We ran ωB97M-V//ωB97X-D3(BJ) on gas-phase negative ion formation via e⁻ + IrO₂ → IrO + O⁻ (remark: not checked against measurements; unsure, as CCSD(T) disagrees; includes a large, rough spin-orbit shift; a ground state's spin is unsure) and found that its thermochemical threshold energy at 0 K is 3.76 eV.

When the gas-phase ion-pair formation e⁻ + GeMeBr → GeBr⁺ + CH3⁻ + e⁻ is calculated with ωB97M-V//ωB97X-D3(BJ) (remark: not checked against measurements), the thermochemical threshold energy at 0 K is 9.88 eV.

We ran PBE0-D3(BJ)//ωB97X-D3(BJ) on the reaction RuOCl₂(g) + e⁻ → RuOCl⁺(g) + Cl(g) + 2e⁻ (remark: not checked against measurements; a ground state's spin is unsure) and found that its thermochemical threshold energy at 0 K is 12.68 eV.

We ran PBE0-D3(BJ)//ωB97X-D3(BJ) on the gas-phase ion-pair formation e⁻ + AlCl3(NCMe) → AlCl3⁻ + MeCN⁺ + e⁻ (NCMe: acetonitrile) (remark: not checked against measurements) and found that its thermochemical threshold energy at 0 K is 11.59 eV.

We ran CCSD(T)//ωB97X-D3(BJ) on the gas-phase ion-pair formation e⁻ + WO(NMe2) → W(NMe2)⁺ + O⁻ + e⁻ (remark: not checked against measurements) and found that its thermochemical threshold energy at 0 K is 12.37 eV.

When the gas-phase dissociative ionization e⁻ + EtCOOH → CH3CH2CO + OH⁺ + 2 e⁻ (parent molecule: propionic acid) is calculated with r2SCAN-D4//ωB97X-D3(BJ), the thermochemical threshold energy at 0 K is 17.52 eV.

When the gas-phase dissociative ionization e⁻ + AsHMe2 → AsMe2⁺ + H + 2 e⁻ is calculated with r2SCAN-D4//ωB97X-D3(BJ) (remark: not checked against measurements), the thermochemical threshold energy at 0 K is 10.92 eV.

When the gas-phase dissociative electron attachment e⁻ + Si(SiCl3)Cl2 → SiCl2⁻ + SiCl3 is calculated with r2SCAN-D4//ωB97X-D3(BJ) (remark: not checked against measurements), the thermochemical threshold energy at 0 K is 0.32 eV.